Simulation summary

formula	space group	functional	elastic stiffness C11 [GPa]	elastic stiffness C12 [GPa]	elastic stiffness C13 [GPa]	elastic stiffness C33 [GPa]	elastic stiffness C44 [GPa]	elastic stiffness C66 [GPa]
OsLaGe3	I4mm, tetragonal	DFT-r2SCAN	202	52.5	72.2	173	48.6	55.9